DFT results

PBE0-D3(BJ)/SMD//B3LYP-D4 gives the aqueous oxidation of the Si-H bond of Si(SiH3)(CH3)(OH)-H (a cluster model of silicon with carbon) by HO2⁻ (3 additional explicit water molecules, 1 M etchant, stepwise oxidation) (remark: this method missed its lab check) a Gibbs energy barrier at 25 °C (largest rise from the reactants or any minimum reached first) of 59.5 kJ/mol and a log10 of the Eyring rate per bond in s⁻¹ (25 °C, 1 mol/L of etchant) of 2.4.

r²SCAN gives the asymmetric 48.6° grain boundary (2 -5 0)/(-14 -1 8) (Σ87) in fcc Ir an excess volume per area of 0.41 Å and a shortest Ir-Ir distance of 2.38 Å.

r2SCAN-D4//ωB97X-D3(BJ) gives gaseous Fe(CO)4(NCMe) (name: (acetonitrile)tetracarbonyliron) (remark: not checked against measurements) an anion vertical detachment energy (the anion is in loosely held pieces) of 3.53 eV.

transition-state theory on optB88-vdW//r2SCAN+rVV10 predicts that the reaction N-H* + Ti(NMe2)4 → N-Ti(NMe2)3* + HNMe2 (Ti(NMe2)4 = tetrakis(dimethylamido)titanium) at a full inhibitor layer of acetylacetone (enol) (bound by Hacac + NH2* → C5H7O2* + NH3; 3.4 per nm²), less one molecule per cell, on amorphous Si3N4 film surface with NH2 and NH site densities of 4.3 and 4.3 nm⁻², respectively (1.16 nm² supercell, gas pressure 10 Pa) (remark: not checked against measurements; a higher saddle may lie on the way; from a constrained structure, not a true saddle; its edge-sharing tetrahedra may be unusually reactive; one patch of a glass that a learned potential made; the slab has a lower form; with estimated vibrations) has a Arrhenius activation energy of the reaction from the adsorbed state (250 °C) of 2.64 eV, a log10 of the rate constant of the reaction from the adsorbed state in s⁻¹ (250 °C) of -12.4, a log10 of the reverse rate constant in s⁻¹ (250 °C) of 10.0 and a log10 of the reaction probability per collision (250 °C) of -26.0.

RPBE//rev-vdW-DF2 gives CH3CHNHCH3* → CH3CNHCH3* + H* on Rh(111) (remark: not checked against measurements) a reaction energy (each species adsorbed separately) of -0.04 eV.

RPBE gives AlAs (aluminum arsenide) (F-43m) (under (111)[11-2] shear, all other stress components relaxed) a true shear stress (at 21% shear strain) of 4.61 GPa, a true shear stress (at 24.5% shear strain) of 5.00 GPa, a true shear stress (at 28% shear strain) of 5.31 GPa, a true shear stress (at 31.5% shear strain) of 5.52 GPa, a true shear stress (at 35% shear strain) of 5.59 GPa and a true shear stress (at 38.5% shear strain) of 5.59 GPa.

GGA-PBEsol gives W solute at the Σ5(210)[001] STGB in bcc Mo (one solute per 0.89 nm² of boundary area) (remark: the same calculation in r2SCAN missed its lab check) a segregation energy from a substitutional site in bulk Mo (negative if bound) (most stable site) of -0.01 eV.

HSE06 at r2SCAN's lattice gives N_O in m-zirconium dioxide (charge +4, at a 3-fold site of O, C1 symmetry, local vibrational mode: the 2nd highest of 2, an asymmetric O-N-O stretch) (remark: its lab check passed, but had no case like this) a harmonic wavenumber of 1031 cm-1.